Calculated properties

## ordered Cd₀.₅Zn₀.₅Se₀.₅Te₀.₅ (#1), neutral Te-site vacancy (site 1 of 4), 32-site supercell, all Δμ = 0 relative to the elemental phases
HSE06 results
remark: doubtful: it includes the strain energy of another functional's geometry
E_f: 2.99 eV

## NiAgCu₄Al₂(11-20) (#160), 4.1 Å slab
EAM (force field) results
E_surf: 1.29 J m⁻²

## Mg₃ZnIn (#12)
PET-OMat-S (machine-learned potential) results
G_VRH: 13.41 GPa
Young's modulus E in the Hill approximation: 36.20 GPa
ν_VRH: 0.350
longitudinal sound velocity vl (polycrystalline): 3.835 km s⁻¹
aggregate shear-wave velocity VS: 1.843 km s⁻¹
Debye characteristic temperature from elastic data: 222.6 K

## Ag₄Cu₃(100) (#12), 9.4 Å slab
TM results
DOS near EF (about ±0.2 eV): 0.316 states/eV per atom

## ordered Mg₀.₇₅Zn₀.₂₅O (#215), neutral O-site vacancy, 32 atoms per supercell
PBEsol+D3(BJ) results
calculated largest energy gap near the Fermi level: 2.166 eV
calculated E_gap (HOMO-LUMO): 2.166 eV

## ordered Zn₀.₂Cd₀.₈S₀.₄Te₀.₆ (#8)
PET-OMat-S (machine-learned potential) results
mean atomic volume: 30.7 Å3/atom

## Ta₃NbC(110) (#12), 12.5 Å slab
HSE12s results
work function Φ: 3.47 eV

## NaAgGaAlO4 (I-4)
PBEsol results
G_VRH: 33.29 GPa
Young's modulus E in the Hill approximation: 89.95 GPa
C11: 149.7 GPa
C12: 79.96 GPa
C13: 89.77 GPa
C33: 104.0 GPa

## LiFeSn₂O₆ (#15), Cd replacing Fe, 1 of 4 replaced
r²SCAN results
remark: not the ground state
energy of substitution: 2.23 eV

## Ag₂In(010) (#62), 4.2 Å slab
HSE06 results
calculated band gap Eg: 0.00 eV

## CaGaSn (#194), neutral Ga-site vacancy, 36-site supercell, all Δμ = 0 relative to the elemental phases
OFR2 results
remark: doubtful: it includes the strain energy of another functional's geometry
E_f: 0.97 eV

## SrV₃O₇ (#59), Nb replacing vanadium (9-fold site), 1 of 12 replaced
r2SCAN+rVV10 results
total spin magnetic moment of the cell: 12 μB
highest spin moment of any atom: 0.801 μB

## FrRhF₆ (#148)
r²SCAN results
mean atomic volume: 18.3 Å3/atom

## rutile titanium dioxide
HSE06 results
remark: doubtful
electron effective mass: 0.85 m_e
expt.: TiO2 (anatase, I41/amd): electron mass 1 m_e (single crystal)

## ordered LaRuGe₀.₅Si₀.₅ (#99), Al replacing Si, 1 of 4 replaced
HSE06 results
remark: doubtful: it includes the strain energy of another functional's geometry
energy of substitution: 0.95 eV

## ScNiGa₄ (#11), Cd replacing Ga (2-fold site), 1 of 16 replaced
PBEsol results
energy of substitution: 0.62 eV

## In₂SbTe (#123)
MS-B86bl results
calculated band gap Eg: 0.00 eV

## ordered LaIn₀.₅Ga₀.₅(110) (#225), 10.8 Å slab
HSE12 results
DOS near EF (about ±0.2 eV): 0.456 states/eV per atom

## ordered Mg₀.₂₅Cd₀.₅Hg₀.₂₅Te (#160)
WC results
remark: doubtful: it includes the strain energy of another functional's geometry
ΔHf: -0.41 eV atom⁻¹

## Fe9Ge (C2/m), (010) surface, 4.0 Å film
HSE06 results
magnetic moment per atom: 2.80 μ_B/atom

## Ga₃Al₄P₆As (#160), neutral antisite Ga on the Al sublattice (site 3 of 4), 56 atoms per supercell
r²SCAN results
average outward displacement of the defect's nearest neighbors: 0.000 angstrom
largest atomic shift in the host crystal: 0.004 angstrom

## Ta₆Nb₅(100) (#12), 11.7 Å slab
r²SCAN results
calculated band gap Eg: 0.00 eV

## Pu₃Ga (#221)
PBEsol results
remark: not the ground state
DOS near EF (about ±0.2 eV): 3.125 states/eV per atom
mean Fermi speed: 1.172 10⁵ m/s
spin polarization around the Fermi energy: 73.69 %
highest spin moment of any atom: 4.985 μB

## ordered Mg₀.₂Cd₀.₈Se₀.₄Te₀.₆(010) (#8), 4.5 Å slab
r²SCAN results
E_vac − E_VBM: 5.90 eV